Computed values

Mg2Sc2O5 [P63/mmc] / DFT-PBEsol (remark: without LO-TO splitting) / top optical phonon: 688 cm-1
monoclinic Cd₃Be₂STe₄ [Cm, no. 8], [010]–[100] shear strain: +1.5% / SCAN+rVV10 / computed smallest direct gap: 1.437 eV
cubic titanium phosphide (TiP) [Fm3̄m, no. 225], same cell size and shape as ScP / MACE-MPA-0 (machine-learned potential) / longitudinal speed of sound in a polycrystal: 5.619 km/s / transverse speed of sound in a polycrystal: 3.746 km/s / elastic Debye temperature: 459.0 K
rhombohedral germanium phosphide (GeP) [R3̄m, no. 166], same cell size and shape as SiP / r²SCAN+D3(BJ) / elastic constant C33: 55.77 GPa / elastic constant C44: 22.00 GPa / Poisson's ratio (Hill average): 0.213
tetragonal Sr₂LiAl₇ [P4̄m2, no. 115] / DFT-PBEsol / elastic constant C44: 38.66 GPa / Poisson's ratio (Hill average): 0.225 / longitudinal speed of sound in a polycrystal: 5.917 km/s / transverse speed of sound in a polycrystal: 3.526 km/s / elastic Debye temperature: 415.0 K
C10H12Cl2AgN4O2 [P-1], at 1.5 GPa / r²SCAN+D3(BJ) (remark: doubtful: the average over energy may be far from the value at the Fermi level itself, and can even change the other way) / density of states within about 0.4 eV of the Fermi level: 0.088 states/eV per atom
rhombohedral NiMoCl₆ [R3̄, no. 148] / DFT-PBEsol / density of states within about 0.2 eV of the Fermi level: 0.446 states/eV per atom / shear modulus (Hill average): 28.82 GPa / Young's modulus (Hill average): 69.19 GPa / elastic constant C11: 66.85 GPa / elastic constant C12: 12.32 GPa / elastic constant C13: 25.96 GPa
Ag4Ni4Bi [I4/mmm] / DFT (r2SCAN) / net moment: 0.3 μB/atom
rhombohedral Ca₄S₃ [R3̄m, no. 166] / DFT-PBEsol / lowest optical phonon at the zone centre (negative if imaginary): 73.48 cm⁻¹
cubic tungsten (W) [Pm3̄n, no. 223], uniaxially strained by -2% along [111] / LAK (remark: doubtful: the k-mesh, or the interpolation on it, may be too coarse) / density of states within about 0.2 eV of the Fermi level: 0.294 states/eV per atom
tetragonal Li₁₀SiP₂Se₁₂ [P4₂mc, no. 105], uniaxially strained by +1% along [100], zero transverse strain / HISS / computed band gap: 2.9 eV
monoclinic GeS₃ [P2₁/m, no. 11], under 1.5 GPa / r²SCAN+rVV10 / reflectance at 589 nm: 49.50 % / refractive index at 589 nm: 3.049 / extinction coefficient at 589 nm: 2.785 / refractive index at 193 nm: 1.635 / extinction coefficient at 193 nm: 1.674; vs experiment: GeS3 (amorphous) at ambient pressure: refractive index 2.132 (at 589 nm)
Te2As2Se [R-3m] / HSE06+D3(BJ) / computed band gap: 0.8 eV; vs experiment: Te2As2Se (amorphous): optical gap 1.2 eV (absorption gap extrapolated to 0 K)
Ga5N2As3 [R3m], on the lattice of Ga5N2P3 / DFT-PBEsol / density of states within about 0.2 eV of the Fermi level: 0.064 states/eV per atom
monoclinic Au₃Cu₄In₂ [C2/m, no. 12] / SevenNet-l3i5 (machine-learned potential) / bulk modulus: 110 GPa
monoclinic Y₂WMoSn₂C [Cm, no. 8] / DFT-PBEsol / volume: 20 Å³/atom
Au4Ga3Bi3 [P3m1], +0.5% biaxial strain in the (0001) plane / MS-PBEl / density of states within about 0.2 eV of the Fermi level: 0.391 states/eV per atom
Sc4CoCu3 [P4/mmm] / MACE-MPA-0 (machine-learned potential) / bulk modulus: 86 GPa
rhombohedral dibarium nitride (Ba₂N) [R3̄m, no. 166] / vdW-DF3-opt2 / density of states within about 0.2 eV of the Fermi level: 0.656 states/eV per atom / mean Fermi velocity: 2.754 10⁵ m/s
RhCo2Cu2Al5 [C2/m] / MACE-MPA-0 (machine-learned potential) / bulk modulus: 135 GPa
orthorhombic Y₄PtGa₃ [Imm2, no. 44], under 0.5 GPa / DFT (r2SCAN) / volume: 23 Å³/atom
monoclinic ScInCS [P2/m, no. 10] / DFT (LDA) / density of states within about 0.2 eV of the Fermi level: 0.166 states/eV per atom
monoclinic MnS₆F₂ [C2/m, no. 12], (010) plane strained biaxially by -3.6% / LDA+U / largest spin moment on one atom: 4.169 μB
tetragonal La₂CuAu₃Pb₄ [P4̄m2, no. 115] / DFT-PBEsol (remark: doubtful) / density of states within about 0.2 eV of the Fermi level: 0.362 states/eV per atom
monoclinic ZrTi₃Pd₄In₂Sb₂ [C2, no. 5] / hybrid DFT (HSE06) / energy of formation: -0.7 eV/atom
triclinic C₇H₁₆F₃NO₃S [P1̄, no. 2], under 0.5 GPa / DD-RSH-CAM / computed smallest direct gap: 11.57 eV
rhombohedral TaTiAl₁₀ [R3̄, no. 148], (112̄0) plane strained biaxially by -1.5% / DFT (LDA) / computed band gap: 0.0 eV
monoclinic ordered As₂S₁.₅Te₁.₅ [Cm, no. 8] / rev-vdW-DF2 / mean electron mass: 0.16 m_e
tetragonal SrAg₆Si₂ [P4/mmm, no. 123], same cell size and shape as CaAg₆Si₂ / DFT (LDA) / density of states within about 0.2 eV of the Fermi level: 0.283 states/eV per atom
hexagonal SrAuAs [P6̄m2, no. 187] / hybrid DFT (HSE06) / computed band gap: 0.0 eV
orthorhombic Nb₃Ru₅Ni₄ [Pmmm, no. 47], (100) plane strained biaxially by -2% / DFT (r2SCAN) / lattice constant a: 3.879 Å / lattice constant b: 3.754 Å / lattice constant c: 10.86 Å / density: 10.70 g/cm³ / mean distance to the nearest neighbour: 2.599 Å / shortest distance from Nb to its first shell of neighbours: 2.584 Å
orthorhombic GeSiC [Ima2, no. 46], under 4.5 GPa / BEEF-vdW / density of states within about 0.2 eV of the Fermi level: 0.382 states/eV per atom